Computed values

[r2SCAN] C15 TaCo2 [Fd-3m], Ti substituting for Co, 6.25% Ti: electronic DOS in a window of about ±0.4 eV centered on the Fermi energy = 1.026 states/eV per atom, electron spin polarization in an energy window around E_F = 0.25 %, net spin magnetization integrated over the cell = 23.27 μ_B, max. atomic spin moment m_s = 1.516 μ_B
[r2SCAN+SOC] Cu3AsSe4 [I-42m], W substituting for Cu (site 2 of 2), 1 in 12: electronic DOS in a window of about ±0.4 eV centered on the Fermi energy = 0.382 states/eV per atom
[HSE06] InGa4P2Sb3 [R3m], neutral P interstitial, 30-atom cell: electronic DOS in a window of about ±0.4 eV centered on the Fermi energy = 0.102 states/eV per atom
[r2SCAN] monoclinic Hf₃Zr₃NbN₇ [Cm], O on the N site (site 5 of 7), 1 out of 21: electronic DOS in a window of about ±0.4 eV centered on the Fermi energy = 0.325 states/eV per atom
[mBEEF] tetragonal Cr₄Ga [I4/m] (remark: doubtful: the average over energy may be far from the value at the Fermi level itself, and can even change the other way): electronic DOS in a window of about ±0.4 eV centered on the Fermi energy = 0.644 states/eV per atom
[r2SCAN-L] Nb2Mo16C9 [Cm], far pair: electronic DOS in a window of about ±0.4 eV centered on the Fermi energy = 0.617 states/eV per atom
[PBEsol] tetragonal VNi₁₂Sb₃ [P4/mmm], Al on the Ni site (site 5 of 5), dopant: Al, 4.17%: electronic DOS in a window of about ±0.4 eV centered on the Fermi energy = 0.838 states/eV per atom
[PBEsol] triclinic Cu₈GaAl₂ [P-1], Ni on the Cu site (site 3 of 4), 1 out of 24: electronic DOS in a window of about ±0.4 eV centered on the Fermi energy = 0.273 states/eV per atom
[TM] orthorhombic WMo [Amm2], neutral antisite Mo on the W sublattice (site 3 of 3), calculated in a cell of 36 atoms: electronic DOS in a window of about ±0.4 eV centered on the Fermi energy = 0.577 states/eV per atom
[r2SCAN-L] orthorhombic ZrV₃Co₂ [Fmm2]: electronic DOS in a window of about ±0.4 eV centered on the Fermi energy = 1.196 states/eV per atom
[r2SCAN+SOC] rock-salt ScS [Fm-3m], Cu on the Sc site, 1 out of 16: electronic DOS in a window of about ±0.4 eV centered on the Fermi energy = 0.490 states/eV per atom
[HSE06] triclinic W₂CoRh [P1]: electronic DOS in a window of about ±0.4 eV centered on the Fermi energy = 0.617 states/eV per atom
[v2-sregTM] Cs2TaClBr5 [I4mm], I substituting for Cl, 1 in 4: electronic DOS in a window of about ±0.4 eV centered on the Fermi energy = 0.798 states/eV per atom
[r2SCAN-L] trigonal LiSr₃Ru₂O₉ [P-3], neutral H at an interstitial site, calculated in a cell of 45 atoms: electronic DOS in a window of about ±0.4 eV centered on the Fermi energy = 0.588 states/eV per atom
[rVV10] 1T-VS₂ [P-3m1], F on the S site, dopant: F, 5.56% (remark: doubtful: the cells may differ in a second way, such as a distortion that only some of them made, so their differences needn't come from the stated change): electronic DOS in a window of about ±0.4 eV centered on the Fermi energy = 0.538 states/eV per atom, electron spin polarization in an energy window around E_F = -1.96 %, net spin magnetization integrated over the cell = 7.637 μ_B, max. atomic spin moment m_s = 0.851 μ_B
[BEEF-vdW] tetragonal In₃O₄ [I4₁/amd], Zn on the In site (4-fold site), 1 out of 12: electronic DOS in a window of about ±0.4 eV centered on the Fermi energy = 0.132 states/eV per atom
[SCAN+rVV10] orthorhombic HfWSi [Pnma], As on the Si site, 1 out of 8: electronic DOS in a window of about ±0.4 eV centered on the Fermi energy = 0.403 states/eV per atom
[r2SCAN] cubic ScMnRh₂ [Fm-3m], Co on the Rh site, 1 out of 16: electronic DOS in a window of about ±0.4 eV centered on the Fermi energy = 0.431 states/eV per atom, electron spin polarization in an energy window around E_F = 14.36 %, net spin magnetization integrated over the cell = 36.17 μ_B, max. atomic spin moment m_s = 4.022 μ_B
[PBEsol] monoclinic In₃Au₄Sb₃Bi₂ [Cm], Sn on the Bi site (next to 4 Au and 6 Sb), 1 out of 6: electronic DOS in a window of about ±0.4 eV centered on the Fermi energy = 0.380 states/eV per atom
[HSE06] tetragonal SrMgRh₂Ge₂ [P4mm], neutral antisite Rh on the Mg sublattice, calculated in a cell of 24 atoms: electronic DOS in a window of about ±0.4 eV centered on the Fermi energy = 0.277 states/eV per atom
[r2SCAN] orthorhombic ZrTiN [Pmmn]: electronic DOS in a window of about ±0.4 eV centered on the Fermi energy = 0.666 states/eV per atom
[PBEsol] rhombohedral Sc₄PdAu₂Ga [R-3m], neutral antisite Pd on the Au sublattice, calculated in a cell of 32 atoms: electronic DOS in a window of about ±0.4 eV centered on the Fermi energy = 0.740 states/eV per atom
[r2SCAN+SOC] rhombohedral Nb₂W₃Mo₂ [R-3m], neutral W monovacancy (next to 1 Mo, 3 Nb and 4 W), calculated in a cell of 28 atoms: electronic DOS in a window of about ±0.4 eV centered on the Fermi energy = 0.578 states/eV per atom
[LDA] trigonal HfTiSe₃Te [P3m1], Sb on the Te site, 1 out of 4: electronic DOS in a window of about ±0.4 eV centered on the Fermi energy = 0.447 states/eV per atom